Simulation summary

Compound; Space group; measured; Method; Result
trigonal As4Cd3Cu2Mg2; P-3m1, trigonal; -; r²SCAN; "D_calc 6.135 g cm⁻³; average nearest-neighbor distance ⟨dNN⟩ 2.626 Å; unit cell dimension a 4.186 Å; c-axis lattice parameter 14.49 Å; first-shell ⟨d⟩ at the Cd site 3.037 Å"
tetragonal CrMoPt6; P4/mmm, tetragonal; -; PBEsol; "D_calc 18.51 g cm⁻³; average nearest-neighbor distance ⟨dNN⟩ 2.746 Å; unit cell dimension a 3.894 Å; c-axis lattice parameter 7.798 Å; Mo-site bond length averaged over the 12 nearest neighbours 2.746 Å"
trigonal Au2Co7; P-31m, trigonal; -; PBEsol; "D_calc 12.36 g cm⁻³; average nearest-neighbor distance ⟨dNN⟩ 2.437 Å; unit cell dimension a 4.484 Å; c-axis lattice parameter 6.221 Å; Co-site bond length averaged over the 12 nearest neighbours 2.560 Å"
K6GaBAs4; C2; -; HSE06; "D_calc 2.430 g cm⁻³; average nearest-neighbor distance ⟨dNN⟩ 2.668 Å; unit cell dimension a 10.97 Å; lattice constant b 9.360 Å; c-axis lattice parameter 8.656 Å; conventional-cell β 109.0 °"
monoclinic Bi2Cd2O7; C2/m, monoclinic; -; r²SCAN; "D_calc 6.846 g cm⁻³; average nearest-neighbor distance ⟨dNN⟩ 2.057 Å; unit cell dimension a 7.099 Å; lattice constant b 9.451 Å; c-axis lattice parameter 5.514 Å; conventional-cell β 98.17 °"
cubic Cs2F6Pd; Fm-3m, cubic; a = 9 Å (cubic, X-ray powder diffraction); HSE06; "D_calc 4.242 g cm⁻³; average nearest-neighbor distance ⟨dNN⟩ 2.207 Å; unit cell dimension a 9.131 Å; Cs-site bond length averaged over the 12 nearest neighbours 3.250 Å"
tetragonal HfO4W; P4/nmm, tetragonal; -; r²SCAN; "D_calc 11.48 g cm⁻³; average nearest-neighbor distance ⟨dNN⟩ 2.148 Å; unit cell dimension a 3.548 Å; c-axis lattice parameter 9.793 Å; W-site bond length averaged over the 4 nearest neighbours 2.135 Å"
orthorhombic Ge2PbSn; Pmn21, orthorhombic; -; r²SCAN; "D_calc 6.476 g cm⁻³; average nearest-neighbor distance ⟨dNN⟩ 2.672 Å"